Computed values

BiLaS [No. 139] by r2SCAN+rVV10 → reflectance at a wavelength of 450 nm 33 %, reflectance at a wavelength of 550 nm 46 %, reflectance at a wavelength of 633 nm 44 %, reflectance at a wavelength of 650 nm 47 %
Rb2GeBr2Cl4 [No. 139] by r2SCAN+rVV10 → avg. Bader charge (Rb) 0.87 e, avg. Bader charge (Ge) 1.79 e, avg. Bader charge (Br) -0.53 e, avg. Bader charge (Cl) -0.62 e
NpPa2CdO8 [No. 119] by DFT-r2SCAN → net magnetization 0.00 μB per atom
HoDy2K3S6 [No. 12] by r2SCAN+rVV10 → number of electrons in occupied 3p states per K atom 6.0, K 3p-band center vs. VBM (occupied states) -12.75 eV, number of electrons in occupied 5d states per Dy atom 1.8, number of electrons in occupied 5d states per Ho atom 1.8, number of electrons in occupied 3p states per S atom 4.9, S 3p-band center vs. VBM (occupied states) -1.48 eV